DFT results

Calculations on the (010) surface of GaAl2Sb3 in Cc (13.0 Å film) with r2SCAN+D4 yield an electron affinity (EA) of 4.09 eV.
With r2SCAN meta-GGA, we obtain for the (110) surface plane of cubic Cl6Cs2KRh in Fm-3m (11.2 Å thick film) an E_vac − E_VBM of 5.76 eV.
Calculations on the (111) surface plane of cubic BCo6Sn2 in Fm-3m (8.6 Å thick film) with DFT (PBEsol) yield a work function of 4.86 eV.
Calculations on the (100) surface plane of monoclinic Al3Cu4Ir3 in P2/m (5.6 Å thick film) with vdW-DF-C09 yield a work function of 4.48 eV.
Calculations on rhombohedral GeIn2MgO6 in R3 with r2SCAN meta-GGA yield a computed widest band gap in the vicinity of the Fermi level of 2.770 eV and a computed highest occupied to lowest unoccupied eigenvalue gap of 2.770 eV.
Calculations on the Ta_{Nb} defect in tetragonal FeIr2Nb in P4/mmm (substituted fraction x = 1/8) with OFR2 yield a density of electronic states g(E) within roughly 0.4 eV on either side of the Fermi level of 0.707 states/eV per atom, a DOS spin polarization near EF of -16.47 %, a total spin magnetic moment of the cell of 10.71 μ_B and a highest spin magnetic moment among all atomic sites of 1.689 μ_B.
With r2SCAN meta-GGA, we obtain for the (11-20) surface plane of rhombohedral Mg2STe in R3m (12.8 Å thick film) an E_vac − E_VBM of 5.79 eV.
Calculations on hexagonal Ag2In3La3Rh in P-62m with HSE06 hybrid DFT yield a density of electronic states g(E) within roughly 0.2 eV on either side of the Fermi level of 0.803 states/eV per atom.
With HSE06 hybrid DFT, we obtain for a (110) slab of AlCo3Pt2 (film thickness ca. 8 Å, Miller indices {110} in the underlying tetragonal lattice, Mn substitution at the outermost Al positions) a net magnetization of 1.44 Bohr magnetons per atom.
Calculations on the V_{Se}× defect (site 4 of 5) in rhombohedral MgSe5Te2Zn6 in R3m (supercell size: 42 atoms, reference: pure elements) with OFR2 (remark: doubtful: it includes the strain energy of another functional's geometry) yield a defect formation energy of 3.65 eV.
With HSE06 hybrid DFT, we obtain for the (11-20) surface plane of hexagonal BiCHf2 in P63/mmc (6.8 Å thick film) (remark: doubtful: it includes the strain energy of another functional's geometry) a surface energy of 1.69 J m-2.
With HSE12, we obtain for orthorhombic N2TiV2W in Imm2 a density of electronic states g(E) within roughly 0.2 eV on either side of the Fermi level of 0.393 states/eV per atom.
Calculations on tetragonal Bi4Sc4Se3Te in I4mm with DFT (PBEsol) yield a formation energy per atom of -0.86 eV per atom.
Calculations on the Mg_{Ti} defect (site 2 of 3) in tetragonal Cu3Ti5 in P4/mmm (substituted fraction x = 1/20) with r2SCAN+rVV10 yield a density of electronic states g(E) within roughly 0.4 eV on either side of the Fermi level of 0.937 states/eV per atom.
With mBEEF, we obtain for the Sb_{Se} defect (site 6 of 6) in trigonal HfSSe3Ti in P3m1 (substituted fraction x = 1/18) a density of electronic states g(E) within roughly 0.4 eV on either side of the Fermi level of 0.324 states/eV per atom.
Calculations on the (0001) surface plane of hexagonal Pd3V in P63/mmc (8.8 Å thick film) with MEAM (force field) yield a surface energy of 1.82 J m-2.